Computed values

* a-HfO₂ with an OH site density of 6.7 sites/nm², reaction O-H* + HfCp(NMe2)3 → O-Hf(C5H5)(NMe2)2* + HNMe2 (HfCp(NMe2)3 = (cyclopentadienyl)tris(dimethylamido)hafnium) at a full inhibitor layer of octylphosphonic acid (bound by OctPO3H2 + OH* → PC8H17O3* + H* + H2O; 5.0 per nm²), A = 1.19 nm², P = 10 Pa: transition-state theory on HSE06-D3(BJ)//r2SCAN+rVV10 (remark: not checked against measurements; a structure isn't fully relaxed; from a constrained structure, not a true saddle; one patch of a glass that a learned potential made; the final products' energy is unknown; the reference layer relaxed to a lower form; with estimated vibrations) log₁₀ of the net reaction rate per surface site (s⁻¹) at 150 °C, side reactions ignored -216.0, log₁₀ of the net reaction rate per surface site (s⁻¹) at 250 °C, side reactions ignored -176.1, log₁₀ of the net reaction rate per surface site (s⁻¹) at 350 °C, side reactions ignored -148.9